SevenNet-l3i5 (machine-learned potential) predicts that HfZr2TiN2 [Amm2] has a formation energy of -1.27 eV per atom.
PBEsol gives InGaAl2N4 [Pm] an electron effective mass of 0.22 electron masses.
PET-OMat-S (machine-learned potential) predicts that a 2D form of MoS2 (moly disulfide) (-1.2% in-plane biaxial strain) has a lowest optical phonon at the zone centre (negative if imaginary) of 281.0 cm⁻¹.
HSE06+D3(BJ) predicts that rutile GeO2 [P42/mnm] (+2% uniaxial strain along [100], other dimensions held) has a calculated smallest direct gap of 3.321 eV. Experimentally, unstrained GeO2 (rutile, P42/mnm) has a band gap of 4.68 eV.
GFN1-xTB (tight binding) predicts that SnSi5 [I-4m2, no. 119] (same cell size and shape as GeSi5) has a shear modulus (Hill average) of 33.26 GPa, a Young's modulus (Hill average) of 90.18 GPa, an elastic constant C11 of 159.4 GPa, an elastic constant C12 of 64.86 GPa, an elastic constant C13 of 87.69 GPa and an elastic constant C33 of 139.0 GPa.
revPBE+D3(BJ) predicts that pyrochlore indium digermanate (at 4.5 GPa) has a calculated smallest direct gap of 1.466 eV. When In2Ge2O7 (C2/m) at ambient pressure is measured, the band gap is 4.43 eV.
vdW-DF predicts that MoAs (molybdenum monoarsenide) [P6_3/mmc, no. 194] has a density of states within about 0.4 eV of the Fermi level of 0.542 states/eV per atom.
WC gives Sr2ZrPbO6 [P4/mmm] an elastic constant C33 of 286.6 GPa, an elastic constant C44 of 61.11 GPa, a Poisson's ratio (Hill average) of 0.269, a longitudinal speed of sound in a polycrystal of 6.174 km/s, a transverse speed of sound in a polycrystal of 3.472 km/s and an elastic Debye temperature of 468.8 K.